Calculations on a gallium substitutional on indium (Ga_In) in Li-Pd-In compound Li2PdIn (space group F-43m) (1 in 8) with PW91 yield a density of states within about 0.4 eV of the Fermi level of 0.372 states/eV per atom.

With PBEsol, we obtain for a gallium substitutional on aluminum (Ga_Al) (site 3 of 3) in zirconium trialuminide (space group C2/m) (1 in 24) a density of states within about 0.4 eV of the Fermi level of 0.259 states/eV per atom.